| Crystal | Case | Method | Remark | Eth (thermochemical, 0 K) [eV] |
|---|---|---|---|---|
| Cl⁻ production by DEA to gas-phase GeFCl with GeF as the neutral fragment | - | CCSD(T)//ωB97X-D3(BJ) | not checked against measurements | 0.67 |
| electron-induced dipolar dissociation of gaseous C₂F₅Br into Br⁻ and C₂F₅⁺ | parent molecule: bromopentafluoroethane | B2GP-PLYP-D3(BJ)//ωB97X-D3(BJ) | not checked against measurements | 8.86 |
| the gas-phase ion-pair formation e⁻ + Al(CH2tBu)Cl2 → AlCl2⁻ + CH2tBu⁺ (rearranged) + e⁻ | - | PBE0-D3(BJ)//ωB97X-D3(BJ) | not checked against measurements | 7.49 |
| the gas-phase dissociative electron attachment e⁻ + ZnEt(CF3) → ZnEt⁻ + CF3 | - | r²SCAN-D4//ωB97X-D3(BJ) | not checked against measurements | 2.24 |
| dissociative ionization of gas-phase MoOBr₃ by electron impact to give MoOBr₂⁺ + Br + 2e⁻ | - | r²SCAN-D4//ωB97X-D3(BJ) | not checked against measurements | 11.74 |
| gas-phase DEA pathway of V(SiH₃)₃ with V(SiH₃)₂⁻ as the ionic fragment and SiH₃ as the neutral fragment | - | r²SCAN-D4//ωB97X-D3(BJ) | not checked against measurements | -0.24 |
| formation of the MoH₂⁺/F⁻ ion pair (cation rearranged) in electron collisions with free MoH₂F molecules | - | B2GP-PLYP-D3(BJ)//ωB97X-D3(BJ) | not checked against measurements | 8.81 |
| gas-phase dissociative electron attachment e⁻ + ZrCp → Zr + Cp⁻ | - | PBE0-D3(BJ)//ωB97X-D3(BJ) | not checked against measurements; a ground state's spin is unsure; an atom's spin-orbit lowering may be too small | 2.71 |
| the gas-phase dissociative electron attachment e⁻ + InBr3(CO) → InBr2(CO) + Br⁻ | - | CCSD(T)//ωB97X-D3(BJ) | not checked against measurements | 0.03 |
| gas-phase electron-impact dissociative ionization SiHI + e⁻ → H⁺ + SiI + 2e⁻ | - | B2GP-PLYP-D3(BJ)//ωB97X-D3(BJ) | not checked against measurements | 16.52 |
| gas-phase dissociative electron attachment e⁻ + Ti(NH2)(NMe2)2 → Ti(NMe2)2⁻ + NH2 | - | PBE0-D3(BJ)//ωB97X-D3(BJ) | not checked against measurements | 3.73 |
| Cl⁻ production by DEA to gas-phase ScCl₃(PH₃) with ScCl₂(PH₃) as the neutral fragment | - | r²SCAN-D4//ωB97X-D3(BJ) | not checked against measurements | 1.71 |
| O⁻ production by DEA to gas-phase NbO₂(OH) with NbO(OH) as the neutral fragment | - | r²SCAN-D4//ωB97X-D3(BJ) | not checked against measurements | 5.36 |
| the gas-phase ion-pair formation e⁻ + NiClBr → NiBr⁺ + Cl⁻ + e⁻ | - | CCSD(T)//ωB97X-D3(BJ) | not checked against measurements; a ground state's spin is unsure | 9.30 |
| gas-phase dissociative ionization e⁻ + nHexNH2 → CH3CH2CH2CH2CH2CHNH2⁺ + H + 2 e⁻ | parent molecule: hexylamine | PBE0-D3(BJ)//ωB97X-D3(BJ) | - | 9.23 |
| the gas-phase dissociative ionization e⁻ + SiHFBr → SiHF⁺ + Br + 2 e⁻ | - | r²SCAN-D4//ωB97X-D3(BJ) | not checked against measurements | 12.28 |
| gas-phase DEA channel Si(NC₄H₈) + e⁻ → Si⁻ + NC₄H₈ | ligand: pyrrolidino | PBE0-D3(BJ)//ωB97X-D3(BJ) | not checked against measurements | 2.35 |
| dissociative ionization of gas-phase CH₂Br₂ by electron impact to give CH₂Br⁺ + Br + 2e⁻ | - | B2GP-PLYP-D3(BJ)//ωB97X-D3(BJ) | this method's mean absolute error is over its lab check's limit | 11.25 |
| dissociation of gas-phase AlCl₃(NH₃) on electron capture into neutral Cl and a loose fragment complex of overall formula AlCl₂(NH₃)⁻ | - | ωB97M-V//ωB97X-D3(BJ) | not checked against measurements | 3.90 |
| gas-phase dissociative electron attachment e⁻ + GaCl2(OMe) → GaCl2 + OCH3⁻ | - | CCSD(T)//ωB97X-D3(BJ) | not checked against measurements | 2.27 |
| the gas-phase ion-pair formation e⁻ + MoF4Cl → MoF3Cl⁺ + F⁻ + e⁻ | - | ωB97M-V//ωB97X-D3(BJ) | not checked against measurements | 9.87 |
| gas-phase ion-pair formation e⁻ + TaCl3(NMe2) → TaCl2(NMe2)⁺ + Cl⁻ + e⁻ | - | PBE0-D3(BJ)//ωB97X-D3(BJ) | not checked against measurements | 7.54 |
| gas-phase dissociative ionization e⁻ + InMe(NCO) → In(NCO)⁺ + CH3 + 2 e⁻ | - | CCSD(T)//ωB97X-D3(BJ) | not checked against measurements | 9.93 |
| gas-phase dissociative ionization e⁻ + InMe3(py) → InMe2(py)⁺ + CH3 + 2 e⁻ | py: pyridine | PBE0-D3(BJ)//ωB97X-D3(BJ) | not checked against measurements | 7.41 |